Simulation summary

NbOI2-type monolayer of NbOBr2 at the transition state of uniform polarization reversal, doped by two symmetric gates, carriers at 300 K, atoms held fixed by PBEsol (remark: not checked against measurements) -> electronic free energy relative to its polar form with 10×10¹³ holes per cm² 13.94 meV per 8-atom cell, electronic free energy relative to its polar form with 3×10¹³ holes per cm² 12.09 meV per 8-atom cell, electronic free energy relative to its polar form with 1×10¹³ holes per cm² 11.51 meV per 8-atom cell, electronic free energy relative to its polar form with no carriers 11.21 meV per 8-atom cell, electronic free energy relative to its polar form with 1×10¹³ electrons per cm² 8.87 meV per 8-atom cell, electronic free energy relative to its polar form with 3×10¹³ electrons per cm² 4.19 meV per 8-atom cell
NbOI2-type monolayer of NbOCl2 at the transition state of uniform polarization reversal, doped by two symmetric gates, carriers at 300 K, atoms held fixed by PBEsol (remark: not checked against measurements) -> electronic free energy relative to its polar form with 10×10¹³ holes per cm² 25.24 meV per 8-atom cell, electronic free energy relative to its polar form with 3×10¹³ holes per cm² 21.43 meV per 8-atom cell, electronic free energy relative to its polar form with 1×10¹³ holes per cm² 20.22 meV per 8-atom cell, electronic free energy relative to its polar form with no carriers 19.6 meV per 8-atom cell, electronic free energy relative to its polar form with 1×10¹³ electrons per cm² 16.39 meV per 8-atom cell, electronic free energy relative to its polar form with 3×10¹³ electrons per cm² 10.03 meV per 8-atom cell